Calculated properties

LaRhPF in P4/nmm, (100) surface, 5.8 Å film / r2SCAN / γ_surf 1.27 J m-2
(11-20) PdNi surface in P3m1, film 7.9 angstroms in thickness / r2SCAN / WF 4.54 eV
Pb4SeTe3 in Pm / HSE06 (remark: doubtful) / theoretical widest gap in the density of states around EF 0.577 eV / theoretical HOMO-LUMO gap 0.577 eV
(110) MoNiB2 surface in P21/m, film 11.6 angstroms in thickness / PBEsol / WF 4.90 eV